Calculated properties

According to harmonic transition-state theory on optB88-vdW//rev-vdW-DF2, the bond-breaking step HCOOH* → CHOH* + oxygen adatom on molybdenum (110) with a preadsorbed N(CH₃)₂ density of 2.7 nm⁻² (A = 1.12 nm²) (remark: the same calculation in rev-vdW-DF2 missed its lab check on clean surfaces' barriers; the barrier may be too high, as the path starts above the reactants' lowest state) has a base-10 logarithm of the forward reaction rate constant in s⁻¹ at 200 °C of 10.3, a base-10 logarithm of the forward reaction rate constant in s⁻¹ at 300 °C of 10.9, a base-10 logarithm of the forward reaction rate constant in s⁻¹ at 400 °C of 11.3 and a log10 of the reverse rate constant in s⁻¹ at 300 °C, per site at unit coverages of -1.3.
At the harmonic transition-state theory on RPBE//rev-vdW-DF2 level, the surface reaction SiCl₄* → SiCl₃* + Cl* on CoSi (100), Co/Si-terminated, carrying 1.9 EtCp per nm² beforehand (A = 1.56 nm²) (remark: DFT didn't follow the whole path; may be too fast, as any rise to the separated fragments isn't counted; the reactant is unbound in this method, so this means little) shows a base-10 logarithm of the forward reaction rate constant in s⁻¹ at 200 °C of 4.9, a base-10 logarithm of the forward reaction rate constant in s⁻¹ at 300 °C of 6.3 and a base-10 logarithm of the forward reaction rate constant in s⁻¹ at 400 °C of 7.2.
According to harmonic transition-state theory on rev-vdW-DF2, the surface reaction Ir(CH₂CHCH₂)₃(ads) → Ir(CH₂CHCH₂)₂(ads) + CH₂CHCH₂(ads) on CO-covered Ir(111) (5.6 CO per nm²) (A = 1.61 nm²) (remark: this method missed its lab check on clean surfaces' barriers; the barrier may be too high, as the path starts above the reactants' lowest state; no saddle was found on the path; may be too fast, as any rise to the separated fragments isn't counted) has a base-10 logarithm of the forward reaction rate constant in s⁻¹ at 200 °C of 7.2, a base-10 logarithm of the forward reaction rate constant in s⁻¹ at 300 °C of 8.4 and a base-10 logarithm of the forward reaction rate constant in s⁻¹ at 400 °C of 9.2.
At the harmonic transition-state theory on RPBE//rev-vdW-DF2 level, the surface reaction Hf(CH₃)₂(a) → Hf(CH₂)(CH₃)(a) + H(a) on the Si termination of HfSi(210) (unit cell axes b < c < a) shows a base-10 logarithm of the forward reaction rate constant in s⁻¹ at 200 °C of 2.4, a base-10 logarithm of the forward reaction rate constant in s⁻¹ at 300 °C of 4.2, a base-10 logarithm of the forward reaction rate constant in s⁻¹ at 400 °C of 5.5 and a log10 of the reverse rate constant in s⁻¹ at 300 °C, per site at unit coverages of 9.6.
According to harmonic transition-state theory on RPBE//rev-vdW-DF2, the elementary step AlH(CH₃)I* → AlHI* + CH₃* over Al/Cu-terminated η2-CuAl(001) with lattice axes ordered b < c < a has a base-10 logarithm of the forward reaction rate constant in s⁻¹ at 200 °C of 4.5, a base-10 logarithm of the forward reaction rate constant in s⁻¹ at 300 °C of 5.9, a base-10 logarithm of the forward reaction rate constant in s⁻¹ at 400 °C of 6.9, a log10 of the reverse rate constant in s⁻¹ at 300 °C, per site at unit coverages of 7.5 and a log10 of the reaction probability per incident gas molecule at 300 °C of -0.2.
At the harmonic transition-state theory on optB88-vdW//rev-vdW-DF2 level, the reaction Cu(dmap)2* → Cu(dmap)* + dmap* on Al-terminated θ-CuAl2(001) precovered with 2.7 CH3CH(CH2)CH3 per nm² (1.83 nm² cell, dmap: 1-dimethylamino-2-propoxide) (remark: the same calculation in rev-vdW-DF2 missed its lab check on clean surfaces' barriers; the surface itself rearranges; the layer rearranges into a higher form than its reference, and a lower one may exist; the search may have missed a lower arrangement of the layer; may be too fast, as any rise to the separated fragments isn't counted) shows a base-10 logarithm of the forward reaction rate constant in s⁻¹ at 200 °C of 12.0, a base-10 logarithm of the forward reaction rate constant in s⁻¹ at 300 °C of 12.0 and a base-10 logarithm of the forward reaction rate constant in s⁻¹ at 400 °C of 12.1.
At the harmonic transition-state theory on rev-vdW-DF2 level, the reaction CF3C(O)2CC(CF3)O* → CF3C(O)CC(CF3)O* + O* on Rh(100) (remark: this method missed its lab check on barriers) shows a base-10 logarithm of the forward reaction rate constant in s⁻¹ at 200 °C of 11.4, a base-10 logarithm of the forward reaction rate constant in s⁻¹ at 300 °C of 11.7, a base-10 logarithm of the forward reaction rate constant in s⁻¹ at 400 °C of 12.0 and a log10 of the reverse rate constant in s⁻¹ at 300 °C, per site at unit coverages of 2.4.
According to harmonic transition-state theory on rev-vdW-DF2, Hf(HBr)(NH₂)Br₃* formation from Hf(NH₃)Br₄* on Hf/N-terminated HfN(100) (remark: this method missed its lab check on barriers) has a base-10 logarithm of the forward reaction rate constant in s⁻¹ at 200 °C of -2.6, a base-10 logarithm of the forward reaction rate constant in s⁻¹ at 300 °C of 0.1, a base-10 logarithm of the forward reaction rate constant in s⁻¹ at 400 °C of 2.0 and a base-10 logarithm of the reverse reaction rate constant in s⁻¹ at 300 °C of 11.8.
According to harmonic transition-state theory on optB88-vdW//rev-vdW-DF2, HF* → F* + H* on Al-terminated Al₃Ta(110) with 17.2 F/nm² preadsorbed (A = 1.4 nm²) (remark: the same calculation in rev-vdW-DF2 missed its lab check on clean surfaces' barriers; the surface itself rearranges; the layer rearranges into a lower form than its reference; the layer has a lower arrangement that the search missed; counts from the reactant's rearranged layer; the top may be too high, as its layer is in a higher form than the reactant's; may include a further rebuilding of the surface; the layer is metastable) has a base-10 logarithm of the forward reaction rate constant in s⁻¹ at 200 °C of 0.0, a base-10 logarithm of the forward reaction rate constant in s⁻¹ at 300 °C of 2.3, a base-10 logarithm of the forward reaction rate constant in s⁻¹ at 400 °C of 3.9 and a log10 of the reverse rate constant in s⁻¹ at 300 °C, per site at unit coverages of -7.5.
According to harmonic transition-state theory on RPBE//rev-vdW-DF2, the reaction Ru(Me-amd)2(CO)2* → Ru(Me-amd)(CO)2* + Me-amd* on Ru(10-15) precovered with 5.9 Al per nm² (1.69 nm² cell, Me-amd: N,N'-dimethylacetamidinate) (remark: DFT didn't follow the whole path; may be too fast, as any rise to the separated fragments isn't counted) has a base-10 logarithm of the forward reaction rate constant in s⁻¹ at 200 °C of 13.0, a base-10 logarithm of the forward reaction rate constant in s⁻¹ at 300 °C of 13.1, a base-10 logarithm of the forward reaction rate constant in s⁻¹ at 400 °C of 13.1 and a log10 of the reaction probability per incident gas molecule at 300 °C of -3.2.
At the harmonic transition-state theory on r²SCAN+rVV10//rev-vdW-DF2 level, *SiClCH₃ decomposition to *CH₃ + *SiCl over the Ni/Si-terminated (010) facet of NiSi (lattice constants b < a < c) (remark: the same calculation in rev-vdW-DF2 missed its lab check on barriers) shows a base-10 logarithm of the forward reaction rate constant in s⁻¹ at 200 °C of 4.8, a base-10 logarithm of the forward reaction rate constant in s⁻¹ at 300 °C of 6.2, a base-10 logarithm of the forward reaction rate constant in s⁻¹ at 400 °C of 7.1 and a log10 of the reverse rate constant in s⁻¹ at 300 °C, per site at unit coverages of 3.9.
At the harmonic transition-state theory on optB88-vdW//rev-vdW-DF2 level, SiF₃I* → SiF₃* + I* on Co/Si-terminated CoSi₂(110) (remark: the same calculation in rev-vdW-DF2 missed its lab check on barriers) shows a base-10 logarithm of the forward reaction rate constant in s⁻¹ at 200 °C of 9.0, a base-10 logarithm of the forward reaction rate constant in s⁻¹ at 300 °C of 9.6, a base-10 logarithm of the forward reaction rate constant in s⁻¹ at 400 °C of 10.0, a log10 of the reverse rate constant in s⁻¹ at 300 °C, per site at unit coverages of -0.1 and a log10 of the reaction probability per incident gas molecule at 300 °C of -1.8.
According to harmonic transition-state theory on RPBE//rev-vdW-DF2, CH₃CHCHC* → CH₂CHCHC* + H* on Al/Ru-terminated RuAl(110) has a base-10 logarithm of the forward reaction rate constant in s⁻¹ at 200 °C of 5.6, a base-10 logarithm of the forward reaction rate constant in s⁻¹ at 300 °C of 6.7, a base-10 logarithm of the forward reaction rate constant in s⁻¹ at 400 °C of 7.5 and a log10 of the reverse rate constant in s⁻¹ at 300 °C, per site at unit coverages of 7.0.
According to harmonic transition-state theory on optB88-vdW//rev-vdW-DF2, the transfer of one chlorine atom from AlCl₃* to the surface, leaving AlCl₂*, on NiAl(110) (Al/Ni-terminated, 3.2 preadsorbed CH₂CHCH₂/nm²) (A = 0.94 nm²) (remark: the same calculation in rev-vdW-DF2 missed its lab check on clean surfaces' barriers; the surface itself rearranges; may be too fast, as any rise to the separated fragments isn't counted) has a base-10 logarithm of the forward reaction rate constant in s⁻¹ at 200 °C of 6.9, a base-10 logarithm of the forward reaction rate constant in s⁻¹ at 300 °C of 7.9 and a base-10 logarithm of the forward reaction rate constant in s⁻¹ at 400 °C of 8.6.
At the harmonic transition-state theory on r²SCAN+rVV10//rev-vdW-DF2 level, Cl elimination from adsorbed cyclo[CH(SiCl₂)CHCHCHCH] to cyclo[CH(SiCl)CHCHCHCH]* and Cl* on the C54-TiSi₂(131) surface terminated by both Si and Ti (axes a < b < c) (remark: the same calculation in rev-vdW-DF2 missed its lab check on barriers; the saddle has no imaginary mode on a rigid slab; the barrier may be too low, as DFT didn't follow the whole path) shows a base-10 logarithm of the forward reaction rate constant in s⁻¹ at 200 °C of 11.1, a base-10 logarithm of the forward reaction rate constant in s⁻¹ at 300 °C of 11.4, a base-10 logarithm of the forward reaction rate constant in s⁻¹ at 400 °C of 11.6 and a log10 of the reverse rate constant in s⁻¹ at 300 °C, per site at unit coverages of 6.6.
According to harmonic transition-state theory on rev-vdW-DF2, Al(CH₂CHCH₂)(CH₃)(a) → Al(CH₃)(a) + CH₂CHCH₂(a) at the Al-terminated Ni₂Al₃(101̄1) surface (remark: this method missed its lab check on barriers) has a base-10 logarithm of the forward reaction rate constant in s⁻¹ at 200 °C of 9.6, a base-10 logarithm of the forward reaction rate constant in s⁻¹ at 300 °C of 10.2, a base-10 logarithm of the forward reaction rate constant in s⁻¹ at 400 °C of 10.6 and a log10 of the reverse rate constant in s⁻¹ at 300 °C, per site at unit coverages of 4.1.
At the harmonic transition-state theory on RPBE//rev-vdW-DF2 level, the SiH₂I–I bond-breaking step SiH₂I₂* → SiH₂I* + I* on Si-terminated NbSi₂(101̄2) with 7.8 CH₃ nm⁻² preadsorbed (A = 1.53 nm²) (remark: the surface itself rearranges; an adsorbed state may be short-lived; it may split as it lands; the saddle has no imaginary mode on a rigid slab; the layer rearranges into a higher form than its reference, and a lower one may exist; may include a further rebuilding of the surface; an earlier saddle may be higher; the reactant is unbound in this method, so this means little) shows a base-10 logarithm of the forward reaction rate constant in s⁻¹ at 200 °C of -11.1, a base-10 logarithm of the forward reaction rate constant in s⁻¹ at 300 °C of -7.2 and a base-10 logarithm of the forward reaction rate constant in s⁻¹ at 400 °C of -4.4.
According to harmonic transition-state theory on RPBE//rev-vdW-DF2, the reaction SiH3N(CH3)2* → SiH2N(CH3)2* + H* on Si-terminated tetragonal WSi2(112) precovered with 18.5 W per nm² (1.24 nm² cell) (remark: a pose with a barely broken bond is lower; an adsorbed state may be short-lived; it may split as it lands; the saddle has no imaginary mode on a rigid slab; the layer is metastable; may be too fast, as any rise to the separated fragments isn't counted) has a base-10 logarithm of the forward reaction rate constant in s⁻¹ at 200 °C of 11.8, a base-10 logarithm of the forward reaction rate constant in s⁻¹ at 300 °C of 12.1 and a base-10 logarithm of the forward reaction rate constant in s⁻¹ at 400 °C of 12.2.
According to harmonic transition-state theory on rev-vdW-DF2, the reaction Zr(cyclo[CCHCHCHCH])CpCl2* → ZrCpCl2* + cyclo[CCHCHCHCH]* on Al-terminated D023-ZrAl3(110) (remark: this method missed its lab check on barriers) has a base-10 logarithm of the forward reaction rate constant in s⁻¹ at 200 °C of 8.8, a base-10 logarithm of the forward reaction rate constant in s⁻¹ at 300 °C of 9.5, a base-10 logarithm of the forward reaction rate constant in s⁻¹ at 400 °C of 10.0 and a log10 of the reverse rate constant in s⁻¹ at 300 °C, per site at unit coverages of 8.4.
According to harmonic transition-state theory on r²SCAN+rVV10//rev-vdW-DF2, the reaction MoF6* + H* → MoF5* + HF* on Si-terminated tetragonal MoSi2(112) precovered with 7.3 H per nm² (1.24 nm² cell) (remark: the same calculation in rev-vdW-DF2 missed its lab check on clean surfaces' barriers; the layer rearranges into a higher form than its reference, and a lower one may exist; a ligand has nearly left the adsorbed molecule; a lower path, on which other bonds change too, may exist; may be too fast, as any rise to the separated fragments isn't counted) has a log10 of the forward rate constant in s⁻¹ at 200 °C, per site at unit coverages of -16.4, a log10 of the forward rate constant in s⁻¹ at 300 °C, per site at unit coverages of -11.0 and a log10 of the forward rate constant in s⁻¹ at 400 °C, per site at unit coverages of -7.2.